With GGA-PBEsol, we obtain for MoN3W2 (P-6m2) a DOS near EF (about ±0.2 eV) of 0.543 states/eV per atom, a modulus of rigidity (Hill average) of 167.8 GPa, a Young's modulus (Voigt–Reuss–Hill average) of 439.9 GPa, a second-order elastic constant C11 of 671.4 GPa, a second-order elastic constant C12 of 207.1 GPa and a second-order elastic constant C13 of 253.1 GPa.
With GGA-PBEsol, we obtain for a (10-10) surface slab of CaLi2 (about 11 Å thick, with Ba for the outermost Ca) a DOS near EF (about ±0.2 eV) of 0.838 states/eV per atom.
With r2SCAN+D3(BJ), we obtain for an ultrathin sheet of NbS3SeSn (Cm) (2 layers) a DOS near EF (about ±0.2 eV) of 0.169 states/eV per atom.
With WC, we obtain for B1 CNb (001) (11.2 Å film) a DOS near EF (about ±0.2 eV) of 0.365 states/eV per atom.
With GGA-PBEsol, we obtain for the (010) surface of orthorhombic PtSi (Pnma) (7.2 Å film) a DOS near EF (about ±0.2 eV) of 0.374 states/eV per atom.
Calculations on hcp Cd (P63/mmc) with DFT-LDA yield a DOS near EF (about ±0.2 eV) of 0.287 states/eV per atom.
With GGA-PBE, we obtain for BaPtSb (11-20) (P-6m2) (4.5 Å film) a DOS near EF (about ±0.2 eV) of 0.894 states/eV per atom.
With GGA-PBEsol, we obtain for TiVO4 (Cmmm) a DOS near EF (about ±0.2 eV) of 0.440 states/eV per atom, a spin polarization P close to the Fermi level of 97.05 % and a highest spin magnetic moment among all atomic sites of 0.888 μB.
Calculations on PtSi2Zr (Pmc21) with GGA-PBEsol yield a DOS near EF (about ±0.2 eV) of 0.498 states/eV per atom.
Calculations on L12 FeNi3 (111) (10.2 Å film) with WC yield a DOS near EF (about ±0.2 eV) of 0.863 states/eV per atom, a spin polarization P close to the Fermi level of -62.15 % and a highest spin magnetic moment among all atomic sites of 2.970 μB.
With DFT-LDA, we obtain for HgNa (001) (Cmcm) (8.0 Å film) a DOS near EF (about ±0.2 eV) of 0.445 states/eV per atom.
With GGA-PBE, we obtain for In2NP (P3m1) a DOS near EF (about ±0.2 eV) of 0.123 states/eV per atom.
Calculations on Si2CGe (Pmn21) with PW91 yield a DOS near EF (about ±0.2 eV) of 0.126 states/eV per atom.
With GGA-PBE, we obtain for the (010) surface of Ba2Si3Ge (Imm2) (9.4 Å film) a DOS near EF (about ±0.2 eV) of 0.398 states/eV per atom.
Calculations on CoFe3Ni2 (C2/m) with r2SCAN meta-GGA yield a DOS near EF (about ±0.2 eV) of 0.824 states/eV per atom, a spin polarization P close to the Fermi level of -67.29 % and a highest spin magnetic moment among all atomic sites of 2.920 μB.
Calculations on the (001) surface of TiNbN2 (I41/amd) (6.4 Å film) with GGA-PBEsol yield a DOS near EF (about ±0.2 eV) of 0.551 states/eV per atom.
Calculations on Si4TiV (F222) with AM05 yield a DOS near EF (about ±0.2 eV) of 0.328 states/eV per atom.
With GGA-PBEsol, we obtain for GeIrPtSi (010) (P21/m) (3.6 Å film) a DOS near EF (about ±0.2 eV) of 0.446 states/eV per atom.
With PBE+D3(BJ), we obtain for a sheet of Bi2Te3-type In2Te3 (R-3m) (1 layer) a DOS near EF (about ±0.2 eV) of 0.396 states/eV per atom.
Calculations on As2BIn (R3m) with DFT-LDA yield a DOS near EF (about ±0.2 eV) of 0.105 states/eV per atom.
Calculations on the (110) surface of L10 AuAg (P4/mmm) (6.2 Å film) with GGA-PBEsol yield a DOS near EF (about ±0.2 eV) of 0.327 states/eV per atom.
Calculations on dhcp Pd (0001) (P63/mmc) (11.3 Å film) with optB88-vdW yield a DOS near EF (about ±0.2 eV) of 2.364 states/eV per atom.
With GGA-PBE, we obtain for AlCoW (0001) (P3112) (4.3 Å film) a DOS near EF (about ±0.2 eV) of 0.684 states/eV per atom.
With GGA-PBE, we obtain for Al6Co2CuIr3 (10-10) (P-3m1) (10.9 Å film) a DOS near EF (about ±0.2 eV) of 0.453 states/eV per atom.